r²SCAN+rVV10 with HSE06 band edges run on Fm-3m CaO(100) on Fm-3m SrSe(100) finished: barrier height for holes going from CaO to SrSe = -1.15 eV, barrier height for electrons going from SrSe to CaO = 1.23 eV
r²SCAN+rVV10 with HSE06 band edges run on FeAl₃Si₂(001)/LaCuOS(001) contact, fit 2 (remark: this method failed a lab check: a barrier's change between two metals on one substrate) finished: Schottky barrier Φn = 1.46 eV, Schottky barrier Φp = 1.40 eV
r²SCAN+rVV10 with HSE06 band edges run on trigonal SiO₂(101̄0) on a Nb₂O₅(100) substrate finished: barrier height for holes going from SiO₂ to Nb₂O₅ = -1.07 eV, barrier height for electrons going from Nb₂O₅ to SiO₂ = 2.68 eV
r²SCAN with HSE06 band edges run on Sb on GaP(001) (remark: this method failed a lab check: a barrier's change between two contacts on one III–V crystal; this method failed a lab check: a barrier's change between two nitrides or other such compounds on Si or Ge) finished: Schottky barrier Φn = 1.35 eV, Schottky barrier Φp = 0.887 eV
a dielectric-dependent hybrid with spin–orbit coupling run on β-Al₀.₂₅In₀.₂₅Ga₁.₅O₃/β-AlIn₀.₂₅Ga₀.₇₅O₃ (substrate: β-Ga₂O₃(001)) (remark: this method failed a lab check: barrier for holes) finished: barrier height for holes going from β-Al₀.₂₅In₀.₂₅Ga₁.₅O₃ to β-AlIn₀.₂₅Ga₀.₇₅O₃ = 0.134 eV
r²SCAN+rVV10 with HSE06 band edges run on AlAs(111)A on a GaGeTe(0001) substrate finished: barrier height for holes going from AlAs to GaGeTe = 0.293 eV, barrier height for electrons going from GaGeTe to AlAs = 1.47 eV
r²SCAN+rVV10 run on RbF(100) on top of TaBO₄(110) finished: work per unit area to separate the interface into two free surfaces = 0.566 J m⁻², minimum atom–atom distance between film and substrate = 1.97 Å, potential step due to the interface dipole = -3.08 eV
r²SCAN+rVV10 run on Ti6Ge2Si (P-62m), partner: Cu(111) finished: work of adhesion to Cu(111) (r2SCAN+rVV10) = 3.20 J m⁻²
r²SCAN+rVV10 run on RbF(100) on top of LiO(101̄0) finished: work per unit area to separate the interface into two free surfaces = 0.374 J m⁻², minimum atom–atom distance between film and substrate = 1.81 Å, potential step due to the interface dipole = -0.106 eV
r²SCAN+rVV10 run on SrO(100) on top of monoclinic Al₂O₃(100) finished: work per unit area to separate the interface into two free surfaces = 0.783 J m⁻², minimum atom–atom distance between film and substrate = 1.90 Å, potential step due to the interface dipole = -2.10 eV
r²SCAN+rVV10 with HSE06 band edges run on AlAs(110) on an AlInP₂(112) [zincblende (110)] substrate finished: barrier height for holes going from AlAs to AlInP₂ = 0.143 eV, barrier height for electrons going from AlInP₂ to AlAs = -0.0642 eV
r²SCAN+rVV10 run on SrF₂(111) on top of cubic SrZrO₃(100), fit 3 finished: work per unit area to separate the interface into two free surfaces = 0.746 J m⁻², minimum atom–atom distance between film and substrate = 2.16 Å, potential step due to the interface dipole = 0.0320 eV
r²SCAN+rVV10 with HSE06 band edges run on hexagonal BN(0001) on a P(010) substrate finished: barrier height for holes going from BN to P = -2.30 eV, barrier height for electrons going from P to BN = 2.82 eV
r²SCAN run on PbHf₂O₆ (lead hafnium oxide) (Pbcn, orthorhombic) finished: E_form = -2.83 eV/atom
r²SCAN+rVV10 run on TiO₂(110) (P4₂/mnm) on top of InP(110) finished: work per unit area to separate the interface into two free surfaces = 0.420 J m⁻², minimum atom–atom distance between film and substrate = 1.61 Å, potential step due to the interface dipole = 0.777 eV
r²SCAN+rVV10 run on MgGeN₂(010) on top of Ta₃N₅(110) finished: work per unit area to separate the interface into two free surfaces = 1.73 J m⁻², minimum atom–atom distance between film and substrate = 1.88 Å, potential step due to the interface dipole = -0.303 eV
HSE06 with spin–orbit coupling run on In₀.₆₂₅Ga₀.₃₇₅As/AlAs₀.₇₅Sb₀.₂₅ (substrate: InP(001)) finished: barrier height for electrons going from In₀.₆₂₅Ga₀.₃₇₅As to AlAs₀.₇₅Sb₀.₂₅ = 0.780 eV, barrier height for holes going from In₀.₆₂₅Ga₀.₃₇₅As to AlAs₀.₇₅Sb₀.₂₅ = 0.184 eV, calculated energy gap of In₀.₆₂₅Ga₀.₃₇₅As = 0.536 eV, calculated energy gap of AlAs₀.₇₅Sb₀.₂₅ = 1.50 eV
HSE06 with spin–orbit coupling run on In₀.₅Ga₀.₅As/In₀.₀₆₂₅Al₀.₀₆₂₅Ga₀.₈₇₅As (substrate: In₀.₂₅Al₀.₇₅As(001)) finished: barrier height for electrons going from In₀.₅Ga₀.₅As to In₀.₀₆₂₅Al₀.₀₆₂₅Ga₀.₈₇₅As = 0.249 eV, barrier height for holes going from In₀.₅Ga₀.₅As to In₀.₀₆₂₅Al₀.₀₆₂₅Ga₀.₈₇₅As = 0.0507 eV, calculated energy gap of In₀.₅Ga₀.₅As = 0.727 eV, calculated energy gap of In₀.₀₆₂₅Al₀.₀₆₂₅Ga₀.₈₇₅As = 1.03 eV
BEEF-vdW run on Ti₃InB₄ (titanium indium boride) (P6̄m2, hexagonal) finished: net magnetization = 0.00 μ_B/atom
r²SCAN with HSE06 band edges run on AlLa on amorphous HfSiO4 (remark: a learned potential made the glass; doubtful) finished: Schottky barrier Φp = 5.13 eV
r²SCAN+rVV10 with HSE06 band edges run on ilmenite-type CaSnO₃(101̄4) on a SiGe(110) substrate finished: barrier height for holes going from CaSnO₃ to SiGe = -3.68 eV, barrier height for electrons going from SiGe to CaSnO₃ = 0.112 eV
r²SCAN+rVV10 with HSE06 band edges run on LaCrO₃(100) on a SrTiO₃(110) substrate finished: barrier height for holes going from LaCrO₃ to SrTiO₃ = 0.686 eV, barrier height for electrons going from SrTiO₃ to LaCrO₃ = 1.76 eV
r²SCAN+rVV10 run on MgGa₂O₄(001) (spinel structure) with a Rh(001) overlayer finished: equilibrium interfacial distance d0 = 2.20 Å
r²SCAN run on Ba₃TiO₅ (barium titanium oxide) (R3c, rhombohedral) finished: crystallographic density Dx = 5.39 g/cm³, decomposition energy (negative if stable) = 31 meV atom⁻¹, energy of cohesion = 5.92 eV/atom